Computed values

Task: estimate the r2SCAN result for Ba3Au2H8 (space group I4/mmm).
Answer: magnetic moment 0.0 μB per atom

Q: What does PBEsol give for CsVCl3 (space group No. 194)?
A: The frontier d-electron bandwidth W is 2.95 eV, the largest transfer integral within the frontier d-band manifold is 0.587 eV and the energy spread of the frontier d-orbital levels is 1.19 eV.

Task: estimate the r2SCAN result for KNaPdC2 (space group No. 11).
Answer: bulk modulus K 41 GPa

Task: estimate the PBE result for Ho3Tl5 (space group No. 63).
Answer: formation energy per atom -0.3 eV atom⁻¹

Task: estimate the r2SCAN+U result for Mn9O8Cl2 (space group No. 115).
Answer: formation energy per atom -1.9 eV atom⁻¹

Task: estimate the HSE06 result for ordered Mg0.5Hg0.5O (space group No. 166).
Answer: calculated energy gap 3.3 eV

Q: What does r2SCAN give for Ti2VMnOs4 (space group I4/mmm)?
A: The volume is 14 Å^3/atom.

Q: What does r2SCAN+U give for MoP2O7 (space group No. 4)?
A: The formation energy per atom is -2.3 eV atom⁻¹.

Q: What does r2SCAN give for K2BiCl6 (space group No. 14) (spin polarisation off)?
A: The volume is 30 Å^3/atom.

Q: What does HSE06 give for K4PtAu2 (space group R-3m)?
A: The calculated energy gap is 1.4 eV.

Task: estimate the r2SCAN result for Ba4Mo13O14N7 (space group No. 166).
Answer: volume 12 Å^3/atom

Q: What does r2SCAN give for LiGd2ZnAl2 (space group No. 12)?
A: The volume is 20 Å^3/atom.

Q: What does r2SCAN give for CuMnGaSe3 (space group No. 8)?
A: The volume is 23 Å^3/atom.

Q: What does r2SCAN give for BaFe2OSe2 (space group No. 59)?
A: The calculated energy gap is 1.2 eV.

Q: What does r2SCAN+U fit to orders, mean field give for CsMo2F7 (space group No. 123) (transition: Néel)?
A: The molecular-field Néel point (fit to ordered spin states) is 272 K.

Task: estimate the PBEsol+DMFT at 600 K with a fixed double counting result for L12 FePt3 (double counting: fixed, kelvin: 600).
Answer: minimum of the magnetic-ion character at the VBM and at the CBM (DMFT, 0 if gapless or if the gap is set by a wide band) 0.0 %